First-principles data

At the r2SCAN ΔSCF on r2SCAN+rVV10 geometries level, a surface Zn atom (bonded to 3 O, and to N of the adsorbate; 1.5 Å below the adsorbate-free surface's top heavy atom; one of 2 alike) beside intact adsorbed SiMe2(NMe2)2 on pristine am-InGaZnO4 surface (surface coverage 0.86 nm⁻²) (remark: its lab check passed, but had no case like this; one small patch, and a learned potential made the glass; its calibration, in a metal, may not carry over) shows a core-level Zn 2p3/2 binding energy (from the vacuum level of the adsorbate-free surface, calibrated to one measured line) of 1027.47 eV.